compound & space group & case & theory & remark & result \\
\hline
O-deficient monoclinic Hf0.5Zr0.5O2 (P21/c) with 4.69% of O sites vacant and uncompensated & - & fully relaxed Hf16Zr16O61 supercell, one special quasi-random structure & r²SCAN & not checked against measurements & smallest pseudocubic lattice constant 5.125 Å; middle pseudocubic lattice parameter 5.209 Å; longest pseudocubic lattice parameter 5.279 Å \\
α-quartz SiO2(0001) (9.7 geminal silanols per nm²) with adsorbed SiH4 & - & undissociated, 0.70 molecules/nm² & RPA+rSE@PBEsol//r2SCAN+rVV10 & not checked against measurements & E_ads (negative for stable adsorption) -0.19 eV \\
IrAl3 & P63/mmc, no. 194 & random distribution of Ir on the Al sublattice, mean over directions with stationary atoms, defect-to-lattice-site ratio 6.2:100, or 8% of the aluminum positions & r2SCAN + Kubo-Greenwood on PBEsol geometries & not checked against measurements; the perfect host distorts too; many defects may have changed form on relaxing & ρ_res 182 μΩ cm; residual resistivity per unit defect concentration 29 μΩ cm per % of sites \\
the aqueous cleavage of the Si-N bond of Si(NH2)2F-NH2 (a cluster model of silicon nitride) by H3PO4 & - & 3 further explicit waters, etchant at 1 mol/L, associative path & PBE0-D3(BJ)/SMD//B3LYP-D4 & this method missed its lab check & ΔGRC relative to isolated reactants (T = 25 °C) -6.3 kJ/mol; first transition-state free energy referenced to the reactants at infinite separation (silicon–oxygen bond formation, 25 °C) 4.8 kJ/mol; ΔG(INT1, adduct) at 25 °C relative to separated reactants -40.3 kJ/mol; Gibbs free energy change from the isolated reactants to the second transition state (hydrogen transfer) at 25 °C -38.2 kJ/mol; relative Gibbs energy of the adduct INT2 (25 °C, separated reactants as zero) -74.9 kJ/mol; free-energy change at 25 °C on going from the isolated reactants to the third transition state (formation of the Si-O bond) -34.9 kJ/mol \\
gaseous RuMeF3⁺ & - & rearranged, cation of: trifluoro(methyl)ruthenium & ωB97M-V//ωB97X-D3(BJ) & a ground state's spin is unsure; spin-contaminated; lacks the spin-orbit correction & lowest-energy spin multiplicity 2 \\
clean (100) surface of TiN & - & reaction HfCl4 → HfCl4* (between the inhibitors) at a full inhibitor layer of butanal (bound by butanal → C4H7O* + ½ H2; 5.6 per nm²), less one molecule per cell,, cell footprint 1.78 nm², gas pressure set to 10 Pa & transition-state theory on optB88-vdW//r2SCAN+rVV10 & not checked against measurements; from a constrained structure, not a true saddle; the top may be a constrained point on the way into the layer; with estimated vibrations & log10(net TOF / s⁻¹) at 150 °C, without competing reactions 2.6; log10(net TOF / s⁻¹) at 250 °C, without competing reactions 1.9; log10(net TOF / s⁻¹) at 350 °C, without competing reactions 0.9 \\
the reaction Ti(CH3)Cl3(g) + 4 Al(CH3)3(g) + 7/2 H2(g) → TiAl(s) + 3 Al(CH3)2Cl(g) + 7 CH4(g) & - & - & CCSD(T) with measured sublimation enthalpies and rev-vdW-DF2's formation energy of the solid & - & reaction enthalpy at 298 K -5.40 eV \\
gaseous SiH3OO & - & name: silylperoxyl radical & binary-encounter-Bethe (BEB) theory on Hartree-Fock orbitals with an ωB97M-V threshold & not checked against measurements & E(σ_max) for electron-impact ionization 85 eV \\